Compound  Case  Method  Remark  Result
densified glassy SiO2  reaction Si-O + HF → Si-F + H-O of one molecule with one Si-O bond, site selected as typical, Si–O distance 1.62 Å, first shell of 4 O for the attacked Si and 2 Si for the leaving O, Si–O–Si = 139°  rev-vdW-DF2 on r2SCAN+rVV10 geometries  barely checked against measurements; the glass is a bond-switching model; probably about 0.2 eV too low, to judge by coupled cluster on molecules; the attacked bond doesn't fully break  TS energy (relative to the isolated molecule and bare glass) 1.13 eV; reaction barrier measured from the molecule's most stable state beside the bond 1.06 eV
amorphous Al2O3 with 7.2 OH/nm²  reaction O-[C2H6ClSi]* + MoO2Cl2 → O-MoO2Cl* + [C2H6ClSi]Cl at a full inhibitor layer of dichlorodimethylsilane (bound by SiMe2Cl2 + H* → SiC2H6Cl* + HCl; 3.6 per nm²), simulation cell cross-section 1.11 nm²  r2SCAN+rVV10  not checked against measurements; one patch of a glass that a learned potential made; the slab has a lower form  ΔETS (vs. separated reactants) 1.53 eV; Ea from the adsorbed state 1.97 eV; reaction energy with the products still adsorbed, referenced to the separated reactants 0.96 eV; ΔE, separated reactants → separated products -0.02 eV
amorphous HfO2 with 6.7 OH/nm²  reaction O-[C3H9Si]* + HfCp2Cl2 → O-Hf(C5H5)2Cl* + [C3H9Si]Cl (HfCp2Cl2 = dichlorobis(cyclopentadienyl)hafnium) at a full inhibitor layer of (dimethylamino)trimethylsilane (bound by SiMe3(NMe2) + H* → SiC3H9* + C2H7N; 2.5 per nm²), less one molecule per cell,, simulation cell cross-section 1.19 nm²  ωB97M-V//r2SCAN+rVV10  not checked against measurements; one patch of a glass that a learned potential made  ΔETS (vs. separated reactants) 1.59 eV; Ea from the adsorbed state 2.84 eV; reaction energy with the products still adsorbed, referenced to the separated reactants -0.82 eV; ΔE, separated reactants → separated products -0.05 eV
a-Si3N4 with 4.3 NH2/nm² and 4.3 NH/nm²  reaction N-H* + Hf(NMe2)4 → N-Hf(NMe2)3* + HNMe2 (Hf(NMe2)4 = tetrakis(dimethylamido)hafnium) at a full inhibitor layer of 1,2,4-triazole (bound by triazole + NH2* → C2H2N3* + NH3; 3.4 per nm²), less one molecule per cell,, simulation cell cross-section 1.16 nm²  HSE06-D3(BJ)//r2SCAN+rVV10  not checked against measurements; its edge-sharing tetrahedra may be unusually reactive; one patch of a glass that a learned potential made; the slab has a lower form  ΔETS (vs. separated reactants) -0.09 eV; Ea from the adsorbed state 1.08 eV; shift of the transition-state energy by the inhibitor, inhibited less uninhibited surface, each at its best site 0.84 eV; reaction energy with the products still adsorbed, referenced to the separated reactants -0.28 eV; ΔE, separated reactants → separated products -0.49 eV
bare W(110)  reaction HfCpCl3 → C5H4Cl3Hf* + H* (by C-H scission; HfCpCl3 = trichloro(cyclopentadienyl)hafnium), 1.13 nm² cell  rev-vdW-DF2//r2SCAN+rVV10  r2SCAN+rVV10 missed its lab check on barriers; a lower path may exist  ΔETS (vs. separated reactants) -2.45 eV
bare Ru(0001)  reaction Ru(PhEt)(Et-chd) → Ru(PhEt)* + Et-chd* (Ru(PhEt)(Et-chd) = (1-ethyl-1,4-cyclohexadiene)(ethylbenzene)ruthenium) at a full inhibitor layer of butylphosphonic acid (bound by BuPO3H2 → PC4H10O3* + ½ H2; 5.7 per nm²), less one molecule per cell,, 1.57 nm² cell  rev-vdW-DF2//r2SCAN+rVV10  not checked against measurements; from a constrained structure, not a true saddle; its electronic state is in doubt; the inhibitors move aside, over an unknown barrier; the reference layer relaxed to a lower form  ΔETS (vs. separated reactants) 7.43 eV; Ea from the adsorbed state 8.09 eV; shift of the transition-state energy by the inhibitor, inhibited less uninhibited surface, each at its best site 9.09 eV
clean Cu(111)  reaction AlMe3 → C3H8Al* + H* (by C-H scission; AlMe3 = trimethylaluminium) at a full inhibitor layer of butanethiol (bound by BuSH → C4H9S* + ½ H2; 6.1 per nm²), less one molecule per cell,, simulation cell cross-section 1.48 nm²  optB88-vdW//r2SCAN+rVV10  not checked against measurements; an unconfirmed saddle  ΔETS (vs. separated reactants) 0.77 eV; Ea from the adsorbed state 1.35 eV; shift of the transition-state energy by the inhibitor, inhibited less uninhibited surface, each at its best site 0.35 eV